Computed values

compound; case; functional; remark; result
clean Ru(0001) surface; "Cl atom (bonded to Si, and to Ru of the surface; one of 2 alike) of intact adsorbed Si2Cl6, adsorption density 0.99 nm⁻²"; PBEsol ΔSCF on r²SCAN+rVV10 geometries; "not checked against measurements; at best metastable, as a reacted form is lower"; core-level Cl 2p3/2 binding-energy shift (relative to Cl bonded to Si in gaseous Si2Cl6, after adding the adsorbate-free surface's work function) -1.04 eV
bare Co(0001); "Cl atom (bonded to Mo, and to 3 Co of the surface; one of 2 alike) of intact adsorbed MoCl5, coverage 1.19 per nm²"; RPBE ΔSCF on r²SCAN+rVV10 geometries; "not checked against measurements; at best metastable, as a reacted form is lower"; core-level Cl 2p3/2 binding-energy shift (relative to Cl bonded to H in gaseous HCl, after adding the adsorbate-free surface's work function) -3.60 eV